DFT results

With r²SCAN+rVV10, we obtain for polar orthorhombic (Pca21) ZrO2 with Ce on 6.25% of the cation sites, with the dopants filling adjacent cation planes in turn, normal to the polar phase's c axis (stress-free, Zr30Ce2O64 cell, uniform polarization reversal with oxygen crossing the cation planes, through Pbcm) (remark: not checked against measurements) an energy barrier for polarization reversal of 126.8 meV per formula unit, a total energy change on polarization reversal with the dopant configuration frozen of -0.1 meV per formula unit and a P<sub>s</sub> = ΔP/2 along the c axis of 68.2 μC/cm2. Calculations on calcium-doped Hf<sub>0.5</sub>Zr<sub>0.5</sub>O<sub>2</sub> in the polar Pca2_1 phase, Ca on 3.12% of cation sites with compensating V_O on 1.56% of O sites (uniform switching with polar-spacer interchange, (111) film, ε<sub>biax</sub> = +1%, one quasirandom Zr<sub>16</sub>Hf<sub>15</sub>CaO<sub>63</sub> cell) with DFT-PBEsol (remark: not checked against measurements) yield an energy barrier for polarization reversal of 48.1 meV per formula unit, a total energy change on polarization reversal with the dopant configuration frozen of 14.0 meV per formula unit and a P<sub>s</sub> = ΔP/2 along the c axis of 48.2 μC/cm2. With DFT (LDA), we obtain for ZnO (wurtzite), Mg content 41.7% of cation sites (zero stress, one Zn<sub>28</sub>Mg<sub>20</sub>O<sub>48</sub> SQS supercell, coherent switching path through the planar layered-hexagonal structure) (remark: not checked against measurements) an energy barrier for polarization reversal of 42.7 meV per formula unit and a total energy change on polarization reversal with the dopant configuration frozen of 0.0 meV per formula unit. With DFT (LDA), we obtain for Mg/O co-substituted wurtzite AlN (2.08% of cation sites Mg, 2.08% of anion sites O) (fully relaxed, one Al<sub>47</sub>MgN<sub>47</sub>O SQS, lowest unconstrained polarization switching pathway found for 48 f.u.) (remark: not checked against measurements) an energy barrier for polarization reversal of 90.1 meV per formula unit. Calculations on Gd/Nb co-substituted Pca2₁ HfO<sub>2</sub> (Gd on 3.12% of cation sites, Nb on 3.12% of cation sites) (zero stress, single Hf<sub>30</sub>GdNbO<sub>64</sub> SQS, homogeneous polarization switching via Pbcm, O ions crossing the cation planes) with HSE06 on r²SCAN+rVV10 geometries (remark: not checked against measurements) yield an energy barrier for polarization reversal of 190.9 meV per formula unit. With r²SCAN+rVV10, we obtain for neodymium-doped HfO<sub>2</sub> in the polar Pca2_1 phase, Nd on 6.25% of cation sites with compensating V_O on 1.56% of O sites (zero external stress, one special quasi-random Hf<sub>30</sub>Nd<sub>2</sub>O<sub>63</sub> cell, domain-wall-free switching with interchange of the spacer and polar layers) (remark: not checked against measurements; another path to the same state is lower) an energy barrier for polarization reversal of 87.8 meV per formula unit. Calculations on wurtzite GaN with Y on 8.33% of the cation sites (stress-free, one quasi-random Ga44Y4N48 cell, lowest unconstrained path found for polarization reversal in 48 formula units) with DFT (r2SCAN) (remark: not checked against measurements) yield an energy barrier for polarization reversal of 95.5 meV per formula unit. With DFT (LDA), we obtain for wurtzite AlN co-doped with Li (4.17% of cation sites) and Ti (8.33% of cation sites) (fully relaxed, one Al<sub>42</sub>Ti<sub>4</sub>Li<sub>2</sub>N<sub>48</sub> SQS, lowest unconstrained polarization switching pathway found for 48 f.u.) (remark: not checked against measurements) an energy barrier for polarization reversal of 70.4 meV per formula unit. With r²SCAN+rVV10, we obtain for wurtzite GaN with Sc on 50% of the cation sites ((0001) film at -3% biaxial strain, one quasi-random Ga24Sc24N48 cell, lowest unconstrained path found for polarization reversal in 48 formula units) (remark: not checked against measurements) an energy barrier for polarization reversal of 82.0 meV per formula unit. With HSE06 on r²SCAN+rVV10 geometries, we obtain for polar orthorhombic (Pca21) ZrO2 with Sc on 6.25% of the cation sites and compensating vacancies on 1.56% of the O sites ((111) film at -1% biaxial strain, one quasi-random Zr30Sc2O63 cell, uniform polarization reversal with the polar and spacer layers swapping roles) (remark: not checked against measurements) an energy barrier for polarization reversal of 36.7 meV per formula unit. With DFT-PBEsol, we obtain for o-Hf<sub>0.5</sub>Zr<sub>0.5</sub>O<sub>2</sub> (Pca2₁, polar) ((111) film, +2% biaxial strain, Hf<sub>16</sub>Zr<sub>16</sub>O<sub>64</sub> SQS cell, homogeneous polarization switching via the tetragonal phase) (remark: not checked against measurements) an energy barrier for polarization reversal of 44.9 meV per formula unit and a P<sub>s</sub> = ΔP/2 along the c axis of 49.0 μC/cm2. Calculations on wurtzite Ga0.75Sc0.25N with Lu on 2.08% of the cation sites (stress-free, one quasi-random Ga35Sc12LuN48 cell, uniform polarization reversal through the layered hexagonal structure) with DFT (LDA) (remark: not checked against measurements) yield an energy barrier for polarization reversal of 239.4 meV per formula unit, a total energy change on polarization reversal with the dopant configuration frozen of 3.8 meV per formula unit and a P<sub>s</sub> = ΔP/2 along the c axis of 122.4 μC/cm2. With HSE06 on r²SCAN+rVV10 geometries, we obtain for o-ZrO<sub>2</sub> (Pca2₁, polar) ((111) orientation, -3% biaxial strain, uniform P reversal, +P → tetragonal → -P) (remark: not checked against measurements; the path passes a structure below both polar states; the tetragonal structure is distorted) an energy barrier for polarization reversal of 15.4 meV per formula unit. With r²SCAN+rVV10, we obtain for Pca21-phase ZrO<sub>2</sub> doped with 3.12% Y and 3.12% Sc (cation-site basis) and containing 1.56% compensating O vacancies (O-site basis) (zero external stress, one special quasi-random Zr<sub>30</sub>YScO<sub>63</sub> cell, domain-wall-free switching with interchange of the spacer and polar layers) (remark: not checked against measurements) an energy barrier for polarization reversal of 35.7 meV per formula unit, a total energy change on polarization reversal with the dopant configuration frozen of 17.3 meV per formula unit and a P<sub>s</sub> = ΔP/2 along the c axis of 48.7 μC/cm2. Calculations on AlN (wurtzite), Sc content 16.7% of cation sites ((0001) epitaxial film, biaxial strain of +2%, alloy modelled by one Al<sub>40</sub>Sc<sub>8</sub>N<sub>48</sub> SQS, spatially uniform P reversal passing through hexagonal BN-like layers) with HSE06 on r²SCAN+rVV10 geometries (remark: not checked against measurements) yield an energy barrier for polarization reversal of 193.2 meV per formula unit. Calculations on Pca21-phase HfO<sub>2</sub> doped with 3.12% La and 3.12% Al (cation-site basis) and containing 1.56% compensating O vacancies (O-site basis) (zero stress, single Hf<sub>30</sub>LaAlO<sub>63</sub> SQS, homogeneous polarization switching via the tetragonal phase) with HSE06 on r²SCAN+rVV10 geometries (remark: not checked against measurements; the tetragonal structure is distorted) yield an energy barrier for polarization reversal of 44.7 meV per formula unit. With r²SCAN+rVV10, we obtain for gadolinium-doped Hf<sub>0.5</sub>Zr<sub>0.5</sub>O<sub>2</sub> in the polar Pca2_1 phase, Gd on 6.25% of cation sites with compensating V_O on 1.56% of O sites ((111) epitaxial film, biaxial strain of +1%, alloy modelled by one Hf<sub>15</sub>Zr<sub>15</sub>Gd<sub>2</sub>O<sub>63</sub> SQS, spatially uniform switching by oxygen transit through the metal planes, via Pbcm) (remark: not checked against measurements) an energy barrier for polarization reversal of 149.6 meV per formula unit, a total energy change on polarization reversal with the dopant configuration frozen of 1.1 meV per formula unit, a P<sub>s</sub> = ΔP/2 along the c axis of 67.4 μC/cm2 and a spontaneous polarisation normal to the film surface, P<sub>s</sub>,⊥ of 38.8 μC/cm2. Calculations on wurtzite Ga0.75Sc0.25N with Al on 8.33% of the cation sites (stress-free, one quasi-random Ga32Sc12Al4N48 cell, lowest unconstrained path found for polarization reversal in 48 formula units) with DFT (r2SCAN) (remark: not checked against measurements) yield an energy barrier for polarization reversal of 87.4 meV per formula unit. Calculations on Pca2₁ HfO<sub>2</sub> with an uncompensated oxygen-vacancy concentration of 1.56% of the O sublattice ((001) film at -2% biaxial strain, Hf32O63 cell, uniform polarization reversal with the polar and spacer layers swapping roles) with DFT (r2SCAN) (remark: not checked against measurements) yield an energy barrier for polarization reversal of 85.8 meV per formula unit, a total energy change on polarization reversal with the dopant configuration frozen of 6.5 meV per formula unit and a P<sub>s</sub> = ΔP/2 along the c axis of 59.0 μC/cm2. Calculations on scandium-doped Hf<sub>0.5</sub>Zr<sub>0.5</sub>O<sub>2</sub> in the polar Pca2_1 phase, Sc on 6.25% of cation sites with compensating V_O on 1.56% of O sites ((111) epitaxial film, biaxial strain of +3%, alloy modelled by one Hf<sub>15</sub>Zr<sub>15</sub>Sc<sub>2</sub>O<sub>63</sub> SQS, spatially uniform switching by oxygen transit through the metal planes, via Pbcm) with r²SCAN+rVV10 (remark: not checked against measurements) yield an energy barrier for polarization reversal of 168.6 meV per formula unit, a total energy change on polarization reversal with the dopant configuration frozen of -5.9 meV per formula unit, a P<sub>s</sub> = ΔP/2 along the c axis of 74.0 μC/cm2 and a spontaneous polarisation normal to the film surface, P<sub>s</sub>,⊥ of 41.5 μC/cm2. Calculations on Gd/Ta co-substituted Pca2₁ ZrO<sub>2</sub> (Gd on 6.25% of cation sites, Ta on 6.25% of cation sites) (zero stress, single Zr<sub>28</sub>Gd<sub>2</sub>Ta<sub>2</sub>O<sub>64</sub> SQS, homogeneous polarization switching via the tetragonal phase) with DFT-PBEsol (remark: not checked against measurements; probably an upper bound) yield an energy barrier for polarization reversal of 35.0 meV per formula unit. Calculations on calcium-doped HfO<sub>2</sub> in the polar Pca2_1 phase, Ca on 6.25% of cation sites with compensating V_O on 3.12% of O sites (zero external stress, one special quasi-random Hf<sub>30</sub>Ca<sub>2</sub>O<sub>62</sub> cell, domain-wall-free switching with interchange of the spacer and polar layers) with DFT (r2SCAN) (remark: not checked against measurements) yield an energy barrier for polarization reversal of 66.8 meV per formula unit, a total energy change on polarization reversal with the dopant configuration frozen of 43.1 meV per formula unit and a P<sub>s</sub> = ΔP/2 along the c axis of 44.9 μC/cm2. Calculations on Al<sub>0.67</sub>Sc<sub>0.33</sub>N (wurtzite), La content 16.7% of cation sites ((0001) epitaxial film, biaxial strain of -3%, alloy modelled by one Al<sub>24</sub>Sc<sub>16</sub>La<sub>8</sub>N<sub>48</sub> SQS, spatially uniform P reversal passing through hexagonal BN-like layers) with HSE06 on r²SCAN+rVV10 geometries (remark: not checked against measurements) yield an energy barrier for polarization reversal of 380.5 meV per formula unit. Calculations on Pca21-phase HfO<sub>2</sub> doped with 3.12% Gd and 3.12% Sc (cation-site basis) and containing 1.56% compensating O vacancies (O-site basis) (zero stress, single Hf<sub>30</sub>GdScO<sub>63</sub> SQS, homogeneous polarization switching via the tetragonal phase) with HSE06 on r²SCAN+rVV10 geometries (remark: not checked against measurements) yield an energy barrier for polarization reversal of 62.9 meV per formula unit.